1. beta-N4Si3 (space group P6_3/m, No. 176), silicon-silicon pair (SiN–SiN), charge +1, spin 1/2, on the N site with 3 Si at a mean 1.73 Å and the N site with 3 Si at a mean 1.73 Å, about C3 symmetry, nucleus: N with 3 Si at 1.71 to 1.72 Å, 3.14 Å from the atom with the most spin, mean of 3 alike: PBEsol on HSE06 geometries (remark: this charge is never the stable one) isotropic ¹⁴N hfcc -0.45 MHz, ¹⁴N anisotropic hyperfine constant b (A∥ = a + 2b) 0.33 MHz, CQ(¹⁴N) -1.74 MHz, Voronoi spin population of the atom 0.004 electrons
2. AlN, lithium-vacancy pair (LiAl–VN), charge +2, spin 1/2, about Cs symmetry, nucleus: N with 3 Al at 1.82 to 1.85 Å and 1 Li at 1.86 Å, 3.31 Å from the atom with the most spin, mean of 2 alike: DD-PBE0 on HSE06 geometries isotropic ¹⁴N hfcc 3.37 MHz, ¹⁴N anisotropic hyperfine constant b (A∥ = a + 2b) 2.60 MHz, CQ(¹⁴N) -0.60 MHz, Voronoi spin population of the atom 0.049 electrons
3. h-BN (space group P6_3/mmc, No. 194), nitrogen-vacancy pair (NB–VB), at the measured lattice, charge +1, spin 1, about C2v symmetry, nucleus: N with 3 B at 1.42 to 1.44 Å, 2.91 Å from the atom with the most spin, mean of 2 alike: DFT-HSE06 isotropic ¹⁴N hfcc 0.44 MHz, ¹⁴N anisotropic hyperfine constant b (A∥ = a + 2b) 0.69 MHz, CQ(¹⁴N) -0.13 MHz, EFG asymmetry (Vxx − Vyy)/Vzz 0.82, Voronoi spin population of the atom 0.025 electrons, Ns↑ − Ns↓ in the atom's PAW sphere 0.001 electrons
4. GaN, cadmium-magnesium pair (CdGa–MgGa), charge 0, spin 1, about Cs symmetry, nucleus: N with 3 Ga at 1.95 to 1.96 Å and 1 Cd at 2.21 Å, 3.61 Å from the atom with the most spin: PBEsol on HSE06 geometries isotropic ¹⁴N hfcc 3.10 MHz, ¹⁴N anisotropic hyperfine constant b (A∥ = a + 2b) 4.63 MHz, CQ(¹⁴N) 0.77 MHz, Voronoi spin population of the atom 0.230 electrons